Computed values

[r²SCAN] LuTi2Ga4 (I4/mmm): volume = 17.3 Å³ per atom
[r²SCAN] silver antimonate (R-3c, no. 167), temperature: 300: share of the heat-carrying phonons' scattering that is by four-phonon collisions at 300 K by the Boltzmann equation in r2SCAN = 13 %, free path beyond which half of the heat is carried at 300 K by the Boltzmann equation in r2SCAN = 10.9 nm
[r²SCAN] La2Rh3 (Cmce): magnetic moment = 0.00 μB per atom
[r²SCAN] SrCd₂In (I4/mcm, no. 140), wavelength: 532, thickness: 10: least plasma energy over polarisations = 5.11 eV, ratio of the second-greatest to the greatest of the three principal plasma energies = 0.81, reflectance at 532 nm = 75 %, plasmonic quality −ε1/ε2 at 532 nm = 1.42, lightness L* = 90, redness a* = 1